{"formula": "(0001) 1T-Li2NiO2 surface", "case": "slab thickness = 9.9 Å", "xc": "PBEsol+U", "surface energy [J m⁻²]": 0.56}